DFT results

adsorbate-free Co (0001) facet, surface Co atom (bonded to 9 Co, and to C of the adsorbate; level with the adsorbate-free surface's top heavy atom; one of 3 alike) beside reacted SiMe3Cl (split into C2H6Si (on Co), CH3 (on Co) and Cl (on Co)), coverage = 1.19/nm2
functional: r²SCAN on r²SCAN+rVV10 geometries
remark: other products may be lower
net Bader charge of the cobalt atom in the ground state: 0.12 e
Bader charge of Co with the core hole (hole charge included): -0.01 e
ground-state local spin moment of Co: 1.81 μ_B
local spin moment of Co in the presence of the core hole: 0.49 μ_B

clean CoSi2(111) surface with Si–Co–Si trilayer termination, surface Co atom (bonded to 7 Si, and to B of the adsorbate; 0.6 Å below the adsorbate-free surface's top heavy atom) beside intact adsorbed BCl3, coverage = 0.91/nm2
functional: r²SCAN on r²SCAN+rVV10 geometries
remark: at best metastable, as a reacted form is lower
net Bader charge of the cobalt atom in the ground state: -1.14 e
Bader charge of Co with the core hole (hole charge included): -0.88 e